According to rev-vdW-DF2 on r2SCAN+rVV10 geometries, one Hf atom on a free-standing pristine MoSe2 monolayer with the trigonal prismatic 1H structure (remark: not checked against measurements; the top is a crossing of two electronic states; a lower path may be missing; a trap on the path costs more to leave; the highest hop lies on one face, not in the crossing; assumes that the spin changes freely) has a cross-layer diffusion barrier starting at the landing site of 0.26 eV. According to transition-state theory on rev-vdW-DF2//r2SCAN+rVV10, the reaction Si3H8(g) + H* → Si2H5* + SiH4(g) (exchange with a surface group; the molecule's Si atom gives one of its own H atoms to the leaving group, and takes the surface's) at a surface Si atom on H-passivated Si(110) (1.25 nm² slab cell) (remark: not checked against measurements) has a base-10 logarithm of the rate constant (s⁻¹) at 800 °C, with the adsorbed state as the initial state of 4.7. At the r2SCAN level, a Zn atom (neighbours O at 1.96, 1.99, 2.02 and 2.04 Å; nearest metal In at 2.99 Å; 2.67 Å from the defect) at interstitial H (charge +1; as a hydroxyl; nearest metals Zn at 2.4 Å, Zn at 2.5 Å, Zn at 2.7 Å, In at 3.1 Å and Ga at 3.4 Å) in a-InGaZnO4 at a low density of 5.53 g/cm³ (remark: such values missed their lab check; a learned potential made the glass; includes a lasting rearrangement of the glass) shows a C_Q(⁶⁷Zn) of 10.7 MHz and an asymmetry parameter of the nuclear quadrupole interaction of 0.85. At the r2SCAN+rVV10 level, GeCl4 on clean NiAl(110) (undissociated, 1.08 molecules/nm²) (remark: this method missed its lab check; at best metastable, as a reacted form is lower in r2SCAN+rVV10) shows an adsorption energy (negative if bound) of -0.40 eV. According to PBEsol, Mg hopping between interstitial positions in HfZrO4 (HZO) in Pc (an ordered alloy, path: the lowest for long-range travel along one line, charge +2) (remark: a rival form or path lies close; not checked against measurements) has a ΔVm (> 0 if the migration barrier rises under compression) of -1.1 Å3, a dE_m/dε for in-plane biaxial strain, (001) plane (ε > 0 in tension) of 15 meV/% and a dE_m/dε (uniaxial stress ∥ [100], tensile ε > 0) of -18 meV/%. According to PBEsol, the band of the bend of OH bonded to Si (mixed with the motion of the slab's own bonds; Si-O stretch of OH bonded to Si; the 2nd highest in wavenumber of 3 such; one mode per cell) at the reacting site before the step O-H* + Si(nPr)(OMe)3 → O-Si(nPr)(OMe)2* + MeOH on amorphous SiO2 surface carrying 4.1 × 10¹⁴ OH/cm² (lateral cell size 1.5 nm²) (remark: not checked against measurements; one small patch, and a learned potential made the glass; less sure, as it couples to atoms that were held; rough, from few k-points) has an in-plane IR intensity per cell (x + y) of 200 km/mol. According to HSE06, interstitial H near the interface of SiO2 on Si0.5Ge0.5(001) strained to Si (8.4 Å into the Si0.5Ge0.5 from interface 1, bonded to 1 Ge + 1 Si at charge +1, bonded to 1 Si at charge -1) (remark: one site in one model; one charge is only metastable; this method missed its lab check) has a thermodynamic charge transition level ε(0/-1) referenced to the Si0.5Ge0.5 valence band maximum of -0.05 eV, an E_CBM(Si0.5Ge0.5) − ε(0/-1) of 0.79 eV, a (0/-1) charge transition level above the a-SiO2 VBM of 3.91 eV and a trap level (0/-1) below EC of a-SiO2 of 3.56 eV. According to LAK on r2SCAN geometries, an O atom (bonded to 1 In and 2 Zn; 3.34 Å from the defect) at an O vacancy (charge 0; the missing O was bonded to 1 In, 1 Ga and 1 Zn; nearest metals Ga at 1.5 Å, Zn at 1.6 Å, In at 2.2 Å, Zn at 3.3 Å and Zn at 3.4 Å) in amorphous 2:1:2 indium-gallium-zinc oxide (remark: such values missed their lab check; a learned potential made the glass) has a C_Q(¹⁷O) of 3.17 MHz. According to r2SCAN-D4/SMD//B3LYP-D4, the reaction SiH(SiH3)2-SiH3 + HCl (Si-Si cleavage, aqueous, Si cluster model) (microsolvated by 3 additional H2O, c(preassociated etchant) = 1 mol/L, direct path without an adduct) (remark: this method missed its lab check) has a complexation free energy at 25 °C (reactant complex minus separated reactants) of 32.1 kJ mol⁻¹, a Gibbs energy of the transition state relative to the separated reactants (Si-Cl forms, Si-Si breaks and H transfer, 25 °C) of 144.5 kJ/mol and a relative free energy of the product complex (PC) at 25 °C, with the sum of the isolated reactants set to zero of 3.2 kJ mol⁻¹. According to r2SCAN+rVV10, h-BN-like GaN with 8.33% Yb substitution on the cation sublattice, layers constrained to be planar (stress-free, Ga44Yb4N48 SQS supercell, one configuration) has a V per cation of 22.90 Å3 and an axial ratio c/a of 1.397. At the transition-state theory on RPBE//r2SCAN+rVV10 level, the reaction SiH2* → SiH* + H* (decomposition of an adsorbed fragment; the group's H moves to a surface Ge atom that is bonded to its site) bridging neighbouring atoms of two dimers in one row (Ge and Ge) on otherwise clean Ge(001)-2×1 at ε∥ = −1.5% (2.48 nm² slab cell) (remark: r2SCAN+rVV10 missed its lab check on barriers) shows a log10[k(300 °C)/s⁻¹] of 3.6, a log10[k(400 °C)/s⁻¹] of 5.0 and a log10[k(500 °C)/s⁻¹] of 6.1. According to ωB97M-V//ωB97X-D3(BJ), gaseous NbF4(AsH3) (name: (arsine)tetrafluoroniobium) (remark: not checked against measurements; a ground state's spin is unsure) has an electron affinity (adiabatic, anion in loosely held pieces) of 1.48 eV. At the r2SCAN level, the asymmetric 52.2° grain boundary (3 -4 0)/(2 -11 10) (Σ75) in L12 Al3Sc shows a largest interstitial void radius (void center to nearest nucleus) of 2.35 Å. At the rev-vdW-DF2//r2SCAN+rVV10 level, the reaction [CH3O]* + Hf(NMe2)4 → NMe2* + [CH3O]Hf(NMe2)3 (Hf(NMe2)4 = tetrakis(dimethylamido)hafnium) at a full inhibitor layer of trimethoxy(propyl)silane (bound by Si(nPr)(OMe)3 → SiC5H13O2* + CH3O*; 1.3 per nm²) on clean C54-TiSi2(001) surface (lateral cell area: 1.57 nm²) (remark: not checked against measurements; a higher saddle may lie on the way; an unconfirmed saddle; the slab has a lower form) shows a saddle-point energy relative to the isolated reactants of 0.53 eV and a ΔE‡ (from the adsorbed state) of 1.21 eV. At the r2SCAN+rVV10 level, the reaction EtOH → OEt* + H* (by O-H scission; EtOH = ethanol) on amorphous WO3 slab with a surface OH density of 4.1 per nm², modeling the native oxide on tungsten (lateral cell area: 1.46 nm²) (remark: one patch of a glass that a learned potential made) shows a bond distance of the new H-O bond in the final state of 0.98 Å and a bond distance of the new O-W bond in the final state of 1.85 Å. At the ωB97M(2)//PBE0-D3(BJ) level, the gas-phase reaction ReI2 → ReI + I (remark: a ground state's spin is unsure) shows a bond strength as the dissociation enthalpy at T = 298 K of 327.1 kJ mol⁻¹. At the r2SCAN level, an H atom (of a hydroxyl; nearest O at 0.982 and 1.92 Å; its O has In at 2.09 Å (which has 5 O), In at 2.40 Å (4 O), In at 2.49 Å (6 O)) at interstitial H (charge -1; as a hydroxyl; nearest metals In at 2.7 Å, In at 2.8 Å, In at 2.9 Å, In at 3.0 Å and In at 3.1 Å) in amorphous In2O3 (remark: such values missed their lab check, which had only other elements; a learned potential made the glass; it may ionize in a larger cell; metals trap two of the electrons, and in HSE06 such forms are almost never as stable as charge +1) shows a C_Q(²H) of 0.247 MHz and an asymmetry parameter of the nuclear quadrupole interaction of 0.02. According to transition-state theory on optB88-vdW//r2SCAN+rVV10, the reaction Mo(cht)(CO)3 → Mo(cht)(CO)2* + CO* (Mo(cht)(CO)3 = tricarbonyl(cycloheptatriene)molybdenum) at a full inhibitor layer of acetic acid (bound by AcOH → C2H3O2* + ½ H2; 5.6 per nm²), less one molecule per cell, on clean (100) surface of TiN (in-plane cell area 1.78 nm², pressure of the gas 10 Pa) (remark: not checked against measurements; a higher saddle may lie on the way; from a constrained structure, not a true saddle; its electronic state is in doubt; the product can fall back, so it assumes a further step that takes 1 s; with estimated vibrations) has a log₁₀ of the net reaction rate per surface site (s⁻¹) at 150 °C, side reactions ignored of -11.7, a log₁₀ of the net reaction rate per surface site (s⁻¹) at 250 °C, side reactions ignored of -12.3 and a log₁₀ of the net reaction rate per surface site (s⁻¹) at 350 °C, side reactions ignored of -12.8. At the scalar-relativistic CCSD(T) level, an isolated system of one neutral nitrogen atom and one neutral silver atom (lowest electronic state found, classical scattering, repulsive part of the potential, vs. center-of-mass energy) (remark: not checked against measurements) shows a σMT(E = 100 eV) of 2.60 Å², a σMT(E = 300 eV) of 1.55 Å², a σMT(E = 1000 eV) of 0.785 Å² and a σMT(E = 3000 eV) of 0.351 Å². According to HSE06-D3(BJ)//r2SCAN+rVV10, the reaction N-H* + SiMe3(NMe2) → N-SiMe3* + HNMe2 (first ligand exchange) on β-Si3N4 (10-10) surface with NH2 and NH densities of 4.5 and 4.5 nm⁻², respectively (1.32 nm² slab cell) (remark: r2SCAN+rVV10 missed its lab check on barriers) has a transition-state energy relative to the adsorbed state of 1.89 eV, an energy of the transition state above the separated reactants of 1.09 eV, an activation energy of the reverse reaction starting from the adsorbed products of 1.74 eV and an overall energy barrier including desorption (largest rise from any state to a later one) of 1.89 eV. According to r2SCAN, the 90 O atoms in amorphous In-Ga-Zn oxide (In:Ga:Zn = 1:1:2) (defect-free, quenched sample 3) (remark: not checked against measurements; a learned potential made the glass) has a mean O 1s core-level binding-energy shift in the initial-state approximation for the 7 sites coordinated by 2 Ga and 1 Zn, referenced to the mean of all O sites of 0.11 eV, a mean O 1s core-level binding-energy shift in the initial-state approximation for the 3 sites coordinated by 2 Ga and 2 Zn, referenced to the mean of all O sites of 0.47 eV, a mean O 1s core-level binding-energy shift in the initial-state approximation for the 6 sites coordinated by 1 Ga and 2 Zn, referenced to the mean of all O sites of -0.44 eV, a mean O 1s core-level binding-energy shift in the initial-state approximation for the 10 sites coordinated by 1 Ga and 3 Zn, referenced to the mean of all O sites of 0.15 eV, a mean O 1s core-level binding-energy shift in the initial-state approximation for the 5 sites coordinated by 2 In and 1 Ga, referenced to the mean of all O sites of 0.07 eV and an average O 1s binding energy of the 7 atoms bound to 2 In, 1 Ga and 1 Zn relative to that of all O atoms (initial-state approximation) of 0.02 eV. At the LC-ωPBE-D3(BJ)/SMD//B3LYP-D4 level, the aqueous cleavage of the Ge-Si bond of GeHF2-SiH3 (a cluster model of SiGe) by F⁻ (3 further explicit waters, etchant at 1 mol/L, an alternative to the lowest path found, associative path) (remark: this method missed its lab check; rough, as a constrained structure stands in for a saddle; ωB97M-V's barriers for Ge and SiGe are far above those from measured etch rates) shows an overall free-energy barrier ΔG‡ (25 °C, largest climb from the reactants or any earlier minimum) of 168.0 kJ mol⁻¹. At the HSE06 on r2SCAN geometries level, borosilicate glass with 4 B per 15 Si and one extra Li atom (q = +1, midgap Fermi level, mean over the most stable site in each supercell) (remark: not checked against measurements; the glass is a bond-switching model) shows a solution energy relative to a free Li atom of -3.47 eV. According to RPBE on r2SCAN+rVV10 geometries, single Nb atom on unsupported 1H-phase MoSe2 monolayer with one Mo atom removed (remark: the same calculation in r2SCAN+rVV10 missed its lab check) has an E_ads at the most favorable site, referenced to the isolated atom, positive for binding of 12.41 eV and a lowest-energy-site energy with respect to an adatom on the pristine monolayer of -10.71 eV. According to RPBE//rev-vdW-DF2, the reaction MoI* → Mo* + I* on Mo(110) precovered with 8.0 O per nm² (1.12 nm² cell) (remark: the layer rearranges into a higher form than its reference, and a lower one may exist; the barrier may be too high, as the path starts above the reactants' lowest state) has an activation energy (Ea) relative to the adsorbed reactant state of 1.02 eV and an ETS − E(separately adsorbed products) of 0.48 eV. According to harmonic transition-state theory on rev-vdW-DF2, the elementary step H2O* → OH* + H* on the Si termination of tetragonal MoSi2(112) at 14.5 nm⁻² O precoverage (simulation cell of 1.24 nm² in the surface plane) (remark: this method missed its lab check on clean surfaces' barriers; the surface itself rearranges; the layer has a lower arrangement that the search missed; the barrier may be too high, as the path starts above the reactants' lowest state; the layer rearranges into a higher form than its reference, and a lower one may exist; may include a further rebuilding of the surface) has a log10 of the forward rate constant in s⁻¹ at 200 °C of -1.7, a log10 of the forward rate constant in s⁻¹ at 300 °C of 1.0 and a log10 of the forward rate constant in s⁻¹ at 400 °C of 2.8. According to PBEsol on HSE06 geometries, N_O in β-gallium oxide (charge 0, spin 1/2, on the O site with 3 Ga at a mean 1.87 Å, about Cs symmetry, nucleus: Ga with 6 O at 1.94 to 2.09 Å, 3.47 Å from the atom with the most spin) (remark: the isotropic part lacks core polarization) has a Fermi contact term for ⁶⁹Ga of -6.81 MHz and an axial hyperfine coupling constant b of ⁶⁹Ga (with A∥ = a + 2b) of 0.34 MHz. According to r2SCAN-D4/SMD//B3LYP-D4, the aqueous cleavage of the Si-N bond of Si(NH2)3-NH2 (a cluster model of silicon nitride) by water (helped by acetic acid) (3 extra explicit H2O, [etchant] = 1 M, associative pathway) (remark: this method missed its lab check; in ωB97M-V/SMD it lies below a neighboring minimum, so is no barrier from that side) has a relative Gibbs energy of TS2 (hydrogen transfer, 25 °C, separated reactants as zero) of -24.9 kJ mol⁻¹. According to scalar-relativistic r2SCAN, an isolated system of one neutral nitrogen atom and one neutral zirconium atom (sign convention: + for a positive Zr end, state: lowest found) has a dipole moment at a separation of 1 Å of -2.66 D, a dipole moment at a separation of 1.1 Å of -1.70 D, a dipole moment at a separation of 1.2 Å of -0.61 D, a dipole moment at a separation of 1.3 Å of 0.54 D, a dipole moment at a separation of 1.4 Å of 1.65 D and a dipole moment at a separation of 1.5 Å of 2.64 D. According to ωB97M-V//ωB97X-D3(BJ), the dissociative attachment of a free electron to RhF(OH) (gas phase, products Rh(OH)⁻ and F) (remark: not checked against measurements; a ground state's spin is unsure; spin-contaminated) has a thermodynamic threshold energy at 0 K of 3.38 eV. At the PBE0-D3(BJ)//ωB97X-D3(BJ) level, gaseous Ir(CO)(PH3) (name: carbonyl(phosphine)iridium) (remark: not checked against measurements; includes a large, rough spin-orbit shift) shows an adiabatic ionisation potential (AIP) of 7.60 eV, a VEA of 0.71 eV and an adiabatic electron affinity EA_ad of 1.20 eV. At the r2SCAN-D4//ωB97X-D3(BJ) level, the gas-phase dissociative electron attachment e⁻ + CF3CF2CHF2 → C2F5⁻ + CHF2 (parent molecule: 1,1,1,2,2,3,3-heptafluoropropane) (remark: not checked against measurements) shows a thermodynamic threshold energy at 0 K of 1.91 eV.